Simulation summary

formula, space group, case, theory, remark, result
molybdenum monocarbide, P-6m2, -, DFT (r2SCAN), -, compression modulus 365 GPa
β-trisilicon tetranitride, -, "nitrogen interstitial (N_i), net magnetization 0 μB (q = +1), 1 μB (q = 0)", DFT (r2SCAN), such values missed their lab check, 0 K emission peak width (FWHM) for capture of a CBM electron by the +1 charge state 0.56 eV
F on O's site in amorphous In-Ga-Zn oxide (In:Ga:Zn = 1:1:2), -, "at an O site originally bonded to Zn at 1.88 Å, Zn at 1.88 Å, In at 2.08 Å, Fermi level at the conduction band minimum, against ½F2 and ½O2", DD-PBE0, a learned potential made the glass; not checked against measurements; one site in one model; may include the glass's own relaxation, formation energy in charge state +1 -0.62 eV
aqueous [Ir(NH3)4(H2O)2]⁴⁺, -, "octahedral, doublet", ωB97M-V/SMD//B3LYP-D4 with no outer waters, -, HOMO level -12.733 eV; orbital energy of the possibly diffuse LUMO -4.120 eV; implicit-solvent free energy of solvation -3307.2 kJ/mol; dipole moment relative to the centre of mass 1.91 D